We ran AM05 on NiCo2HfO6 in R3 and found that its net magnetization is 0.2 Bohr magnetons per atom. We ran DFT-r2SCAN on Rb5RhSeO2 in P4/mmm and found that its net magnetization is 0.2 Bohr magnetons per atom. We ran DFT-PBEsol on RuCo3Ag in R3m and found that its net magnetization is 0.9 Bohr magnetons per atom. When CoCr2SnO6 in R3 is calculated with BEEF-vdW, the net magnetization is 0.3 Bohr magnetons per atom. When MnFeCo16 in C2/m is calculated with HISS, the net magnetization is 2.1 Bohr magnetons per atom. When Fe2Pt7 in Fmmm is calculated with PBEsol+SOC, the net magnetization is 0.9 Bohr magnetons per atom. We ran DFT-PBEsol on Mo5Co in Cmmm and found that its net magnetization is 0.3 Bohr magnetons per atom. When TiRhCoTl in I-4m2 is calculated with vdW-DF-cx, the net magnetization is 0.0 Bohr magnetons per atom. When VMnIrNi in Pmmm is calculated with DFT-PBEsol (remark: doubtful), the net magnetization is 0.3 Bohr magnetons per atom. We ran DFT-PBEsol on HgMn3Se3Te in P3m1 (spins alternating (11-20) planes) and found that its net magnetization is 0.0 Bohr magnetons per atom. We ran HSE06+D3(BJ) on VMoS2Se2 in R3m (-0.8% biaxial strain in the (0001) plane) and found that its net magnetization is 0.2 Bohr magnetons per atom. We ran DFT-r2SCAN on CsErCdTe3 in Cmcm (+1.5% [001] uniaxial strain) and found that its net magnetization is 0.5 Bohr magnetons per atom.